compound; symmetry; functional; bulk modulus [GPa]
Gd₅Y₃O₁₂; C2; DFT (r2SCAN); 144
TaMo₇; Immm; DFT (r2SCAN); 265